Task: estimate the HSE06 hybrid DFT result for Al3B2As5 (I-4m2, #119).
Answer: computed VBM–CBM gap 1.32 eV